When ZrPd2Sb (P6_3/mmc) is calculated with PBEsol, the electronic DOS in a window of about ±0.2 eV centered on the Fermi energy is 0.628 states/eV per atom, the Hill shear modulus is 43.95 GPa, the VRH Young's modulus is 120.5 GPa, the single-crystal elastic constant C11 is 229.9 GPa, the single-crystal elastic constant C12 is 160.0 GPa and the single-crystal elastic constant C13 is 107.4 GPa.

When Ag7Al3 (C2/m) is calculated with r²SCAN (remark: doubtful), the electronic DOS in a window of about ±0.2 eV centered on the Fermi energy is 0.229 states/eV per atom.

We ran r2SCAN+SOC on Sr2Ni6Sn (C2/m) (+1% uniaxial strain along [100]) and found that its electronic DOS in a window of about ±0.2 eV centered on the Fermi energy is 0.864 states/eV per atom.

When dinickel germanide (P6_3/mmc) is calculated with optB88-vdW, the electronic DOS in a window of about ±0.2 eV centered on the Fermi energy is 0.661 states/eV per atom.

When Ca2CoAlO6 (C2/m) (on the lattice of Ca2IrAlO6) is calculated with vdW-DF2, the electronic DOS in a window of about ±0.2 eV centered on the Fermi energy is 0.515 states/eV per atom, the spin polarisation near the Fermi level is -98.28 % and the maximum local spin moment is 1.090 Bohr magnetons.

When BeMnTe2 (I-42d) (on the lattice of BeZnTe2) is calculated with PBEsol, the electronic DOS in a window of about ±0.2 eV centered on the Fermi energy is 0.103 states/eV per atom, the spin polarisation near the Fermi level is -20.58 % and the maximum local spin moment is 4.182 Bohr magnetons.

When NbWMoSe6 (Cm) is calculated with HSE06+D3(BJ), the electronic DOS in a window of about ±0.2 eV centered on the Fermi energy is 0.321 states/eV per atom.

We ran HSE03 on Hf3Zr2In3 (Immm) (on the lattice of Hf3Ti2In3) and found that its electronic DOS in a window of about ±0.2 eV centered on the Fermi energy is 0.588 states/eV per atom.

When rubidium tetrafluoroaurate(III) (P4/mmm) is calculated with optB88-vdW, the electronic DOS in a window of about ±0.2 eV centered on the Fermi energy is 0.162 states/eV per atom.

We ran r²SCAN on ordered Hg0.8Zn0.2Te (R-3m) and found that its electronic DOS in a window of about ±0.2 eV centered on the Fermi energy is 0.514 states/eV per atom.

When In2AgAu3Sn3 (P3m1) (+6.75% shear strain between [11-20] and [0001]) is calculated with LDA (remark: doubtful), the electronic DOS in a window of about ±0.2 eV centered on the Fermi energy is 0.330 states/eV per atom.

We ran r²SCAN on InGeTe2 (P4/mmm) and found that its electronic DOS in a window of about ±0.2 eV centered on the Fermi energy is 0.474 states/eV per atom and its mean Fermi speed is 5.699 10⁵ m/s.